Computed values

crystal & symmetry & system & theory & remark & relative energy taking the R32 atomic ordering with 75% unlike-species pairs as zero [meV/atom] \\
\hline
GaAlO$_3$ & No. 148 & R$\bar{3}$ ordered phase, 62% dissimilar pairs & LDA & doubtful: it includes the strain energy of another functional's geometry & 5.046 \\
InAlO3 & R32 & R32 order with 88% unlike pairs & HSEsol & doubtful: it includes the strain energy of another functional's geometry & 24.22 \\